When vivianite-type Ni3(PO4)2·8H2O (at 300 K) is calculated with r2SCAN+U+rVV10, the intragrain lattice thermal conductivity along a for a grain size of 100 nm is 3.7 W m-1 K-1, the intragranular κ_lat along the b axis (grain size 100 nm) is 1.7 W m-1 K-1 and the lattice thermal conductivity κ_L of an individual 100 nm crystallite along the c axis is 5.9 W m-1 K-1.
When Au2O(SeO3)2 (Pba2) (at 300 K) is calculated with r2SCAN+rVV10, the intragrain lattice thermal conductivity along a for a grain size of 100 nm is 3.2 W m-1 K-1, the intragranular κ_lat along the b axis (grain size 100 nm) is 2.9 W m-1 K-1 and the lattice thermal conductivity κ_L of an individual 100 nm crystallite along the c axis is 1.0 W m-1 K-1.
We ran r2SCAN+rVV10 on magnesium indium selenide (R-3m, #166) (at 600 K) and found that its intragrain lattice thermal conductivity along a for a grain size of 100 nm is 3.0 W m-1 K-1, its intragranular κ_lat along the b axis (grain size 100 nm) is 3.0 W m-1 K-1 and its lattice thermal conductivity κ_L of an individual 100 nm crystallite along the c axis is 0.48 W m-1 K-1.
When BiCrSe3 (P21/m) (at 300 K) is calculated with r2SCAN+rVV10, the intragrain lattice thermal conductivity along a for a grain size of 100 nm is 2.4 W m-1 K-1, the intragranular κ_lat along the b axis (grain size 100 nm) is 4.3 W m-1 K-1 and the lattice thermal conductivity κ_L of an individual 100 nm crystallite along the c axis is 0.37 W m-1 K-1.
We ran r2SCAN+rVV10 on AgCuPSe4 (I-4) (at 300 K) (remark: metallic, and in good metals electrons carry most of the heat; the lattice part leaves out scattering by electrons, so may be too high) and found that its intragrain lattice thermal conductivity along a for a grain size of 100 nm is 0.71 W m-1 K-1, its intragranular κ_lat along the b axis (grain size 100 nm) is 0.71 W m-1 K-1 and its lattice thermal conductivity κ_L of an individual 100 nm crystallite along the c axis is 0.62 W m-1 K-1.
We ran r2SCAN+rVV10 on CdIn2SiAs4 (I-42m, #121) (at 600 K) and found that its intragrain lattice thermal conductivity along a for a grain size of 100 nm is 2.1 W m-1 K-1, its intragranular κ_lat along the b axis (grain size 100 nm) is 2.1 W m-1 K-1 and its lattice thermal conductivity κ_L of an individual 100 nm crystallite along the c axis is 1.8 W m-1 K-1.
When NaY3SiS7 (P63) (at 300 K) is calculated with r2SCAN, the intragrain lattice thermal conductivity along a for a grain size of 100 nm is 1.4 W m-1 K-1, the intragranular κ_lat along the b axis (grain size 100 nm) is 1.4 W m-1 K-1 and the lattice thermal conductivity κ_L of an individual 100 nm crystallite along the c axis is 1.9 W m-1 K-1.
When AlPoBr (P21/c, #14) (at 300 K) is calculated with r2SCAN+rVV10, the intragrain lattice thermal conductivity along a for a grain size of 100 nm is 0.39 W m-1 K-1, the intragranular κ_lat along the b axis (grain size 100 nm) is 1.3 W m-1 K-1 and the lattice thermal conductivity κ_L of an individual 100 nm crystallite along the c axis is 0.87 W m-1 K-1.
When PdSiSeS2 (C2/m, #12) (at 600 K) is calculated with r2SCAN+rVV10, the intragrain lattice thermal conductivity along a for a grain size of 100 nm is 0.56 W m-1 K-1, the intragranular κ_lat along the b axis (grain size 100 nm) is 12 W m-1 K-1 and the lattice thermal conductivity κ_L of an individual 100 nm crystallite along the c axis is 0.57 W m-1 K-1.
When ZnInAlTeSe3 (P1, #1) (at 600 K) is calculated with r2SCAN+rVV10, the intragrain lattice thermal conductivity along a for a grain size of 100 nm is 1.8 W m-1 K-1, the intragranular κ_lat along the b axis (grain size 100 nm) is 1.8 W m-1 K-1 and the lattice thermal conductivity κ_L of an individual 100 nm crystallite along the c axis is 1.8 W m-1 K-1.
When ordered BeTe0.75Se0.25 (P-4m2, #115) (at 300 K) is calculated with r2SCAN, the intragrain lattice thermal conductivity along a for a grain size of 100 nm is 19 W m-1 K-1, the intragranular κ_lat along the b axis (grain size 100 nm) is 19 W m-1 K-1 and the lattice thermal conductivity κ_L of an individual 100 nm crystallite along the c axis is 11 W m-1 K-1.
When germanium dioxide (Pna21, #33) (at 600 K) is calculated with r2SCAN, the intragrain lattice thermal conductivity along a for a grain size of 100 nm is 2.1 W m-1 K-1, the intragranular κ_lat along the b axis (grain size 100 nm) is 2.7 W m-1 K-1 and the lattice thermal conductivity κ_L of an individual 100 nm crystallite along the c axis is 2.3 W m-1 K-1.